With r2SCAN, we obtain for Sr<sub>2</sub>RhIrGa<sub>4</sub> (Amm2, orthorhombic) a permittivity at 633 nm (ε1) of -7.9 and a permittivity at 633 nm (ε2) of 11.
With r2SCAN, we obtain for Ta<sub>5</sub>Nb<sub>4</sub>Rh<sub>2</sub> (C2/m, monoclinic) a states at Fermi level with spin-orbit coupling of 0.57 per eV per atom and a cohesive energy with spin-orbit coupling of 6.91 eV/atom.